First-principles data

With HSE06, we obtain for the titanium orthosilicate(100) surface [No. 113] (film 10.9 angstroms in thickness) a valence band maximum below the vacuum level of 8.79 eV.
With r2SCAN, we obtain for the Y₄InSe₃(100) surface [No. 139] (film 5.8 angstroms in thickness) a work function Φ of 3.35 eV.
With r²SCAN+rVV10, we obtain for Ag9Cu9Al16In2 [Cm] (far pair) an average DOS within approximately ±0.4 eV of the Fermi level of 0.283 states/eV per atom.
Calculations on the (110) surface of Ru4Rh5 [I4/mmm] (11.3 Å film) with HSE06 yield a work function Φ of 5.27 eV.
Calculations on RbGeO₆I [No. 149] with HSE06 yield a calculated direct gap Eg,dir of 4.858 eV.
With HSE12, we obtain for the (010) surface of MgCdS2 [Pna21] (12.2 Å film) a valence band maximum below the vacuum level of 7.23 eV.
With PBEsol, we obtain for a neutral native N interstitial in Ti₆N₅ [No. 12] (33-site supercell, μ_N at the N-rich limit) an E_form of -2.53 eV.
With HSE12s, we obtain for the RuRhNi₂(100) surface [No. 119] (film 5.4 angstroms in thickness) a calculated band gap of 0.00 eV.
Calculations on the (11-20) surface of CuBiS2 [R-3m] (10.4 Å film) with SOGGA (remark: doubtful: it includes the strain energy of another functional's geometry) yield a surface energy γ of 0.36 J/m2.
Calculations on Pt4NiCuAl9 [P1] with r²SCAN+SOC yield an average DOS within approximately ±0.4 eV of the Fermi level of 0.445 states/eV per atom.
With PBEsol, we obtain for Nb₈InHgAl₂C₄ [No. 44] a volume of 14.9 Å3/atom.
Calculations on the neutral I vacancy in K₂LaO₆I [No. 225] (40-atom cell, chemical potentials of the pure elements) with MACE-MPA-0 (machine-learned potential) yield an E_form of 12.16 eV.
With PBEsol, we obtain for Na₂Pb₂S₃ [No. 12] a calculated band gap of 1.14 eV.
With SCAN, we obtain for barium iron niobate [No. 225] (remark: not the ground state) a maximum spin magnetic moment on a single atom of 4.094 μ_B.
With r²SCAN+rVV10, we obtain for NiAsO4 [I41md] a magnetic moment of 0.17 μB/atom.
Calculations on RaWF₆ [No. 166] with PBEsol (remark: doubtful: it relaxed to a cell whose proportions differ from the given one's by over 8%) yield an average DOS within approximately ±0.2 eV of the Fermi level of 2.038 states/eV per atom, a G_VRH of 16.19 GPa, a Young's modulus (Voigt–Reuss–Hill average) of 43.97 GPa, an elastic stiffness coefficient c11 of 79.15 GPa, an elastic stiffness coefficient c12 of 39.15 GPa and an elastic stiffness coefficient c13 of 34.93 GPa.
With mBEEF, we obtain for the LaScPd₂Ga₂(101̄0) surface [No. 164] (film 3.8 angstroms in thickness) (remark: doubtful) an average DOS within approximately ±0.2 eV of the Fermi level of 1.113 states/eV per atom.
Calculations on Fe6BGe2 [P-62m] with PBEsol yield a magnetic moment of 1.39 μB/atom.
Calculations on a Si atom occupying a Pd lattice site in NiAs-type palladium monotelluride (1/16 substitution) with SevenNet-0 (machine-learned potential) yield a substitution energy E_sub of 0.74 eV.
Calculations on a N atom occupying a C lattice site in Mn₄AlC₂As [No. 187] (1/8 substitution) with PBEsol yield a lattice parameter along the a axis of 2.903 Å, a cell parameter along the c axis of 11.72 Å, an average distance from the dopant site to its 6 nearest neighbors of 1.943 Å and a lattice volume change on a per-atom basis of -0.193 %.
With HSE12s, we obtain for PdNi₂InSb [No. 156] an average DOS within approximately ±0.4 eV of the Fermi level of 0.381 states/eV per atom.
Calculations on the CsLaTe₂(112̄0) surface [No. 160] (film 11.7 angstroms in thickness) with r2SCAN yield a surface energy γ of 0.43 J/m2.
Calculations on the (100) surface of PdAu2Zn6 [C2/m] (8.3 Å film) with PET-OMAD-S (machine-learned potential) yield a surface energy γ of 1.26 J/m2.
Calculations on Ba₂Ag₂S₂Se [No. 12] with r2SCAN yield an enthalpy of formation of -1.42 eV per atom.
With r²SCAN+SOC, we obtain for Ge substituting for Al (next to 2 Al, 4 B and 8 Ru) in Ru4Al3B2 [P4/mmm] (1 in 12) an average DOS within approximately ±0.4 eV of the Fermi level of 0.246 states/eV per atom.
Calculations on the (10-10) surface of PtAgBi2 [P-3m1] (11.5 Å film) with optB88-vdW yield a calculated band gap of 0.00 eV.
Calculations on Y₂BiO₂ [No. 139] with MVS yield an average DOS within approximately ±0.4 eV of the Fermi level of 0.118 states/eV per atom.
Calculations on the (100) surface of Au5Ag [Cmmm] (12.4 Å film) with PBEsol yield an average DOS within approximately ±0.2 eV of the Fermi level of 0.273 states/eV per atom.
With HISS, we obtain for the La₂Rh₂Pd(100) surface [No. 127] (film 11.0 angstroms in thickness) a work function Φ of 2.79 eV.
With HSE06, we obtain for the (010) surface of Ga2SSeTe [Cm] (9.7 Å film) a surface energy γ of 0.25 J/m2.
Calculations on CaPt₄Ge₂ [No. 136] with GAM yield an average DOS within approximately ±0.4 eV of the Fermi level of 0.417 states/eV per atom.
With PBEsol, we obtain for the Nb₇Mo(100) surface [No. 139] (film 9.2 angstroms in thickness) a calculated band gap of 0.00 eV.